First-principles data

When Mo2WNbGe4Si4 [P1] is calculated with SevenNet-l3i5 (machine-learned potential), the arithmetic mean of the Voigt and Reuss shear moduli is 94.97 GPa, the polycrystalline Young's modulus (Hill) is 245.3 GPa, the highest phonon frequency at q = 0 for the cell used in the calculation is 413.4 1/cm and the excess enthalpy over a mechanical mixture of Cm WMoGe2Si2 and Cm NbMoGe2Si2 is -1.768 meV per atom.